{"formula": "Ta2NbWCo8", "sg": "P3m1", "xc": "r2SCAN", "density of states within about 0.4 eV of the Fermi level [states/eV per atom]": 1.137, "spin polarisation near the Fermi level [%]": -22.56, "largest spin moment on one atom [μB]": 1.801}
{"formula": "hexagonal Ni₆LaGe₄", "sg": "P6̄m2", "case": "neutral nitrogen at an interstitial site, 33-atom host supercell", "xc": "r2SCAN", "largest shift of a host atom [Å]": 0.330}